crystal, system, theory, remark, harmonic normal-mode frequency [1/cm]
adsorbate-free Si(100) with tilted dimers in a p(2×2) arrangement, "band of the Si-Cl stretch of Cl bonded to Si (mixed with the motion of the slab's own bonds; one mode per cell) at the reacting site after the step SiMe3Cl → SiMe3* + Cl*, computational cell 1.2 nm² in area", rev-vdW-DF2, the product may have lower forms, 487